Simulation summary

| compound | space group | functional | energy relative to the composition-weighted average of KYSiS4 and KYSiSe4 in their P21 forms [meV per atom] |
|---|---|---|---|
| ordered KYSiSe0.5S3.5 | P1, no. 1 | r2SCAN | 3.202 |